Calculated properties

cubic magnesium hexafluorozirconate was studied in r²SCAN, where its formation energy from the elements equals -4.0 eV per atom.
Within GGA-PBE, Nd₂MgSiO₆ (P2₁/c) is found to have a formation energy from the elements of -3.1 eV per atom.